Simulation summary

r2SCAN predicts that Sc5CP2 (No. 55) has a Sc 3d PDOS per atom integrated over occupied states of 1.9, an occupied Sc 3d band center relative to the Fermi level of -2.09 eV, a C 2p PDOS per atom integrated over occupied states of 3.4, an occupied C 2p band center relative to the Fermi level of -2.66 eV, a P 3p PDOS per atom integrated over occupied states of 4.1 and an occupied P 3p band center relative to the Fermi level of -3.74 eV.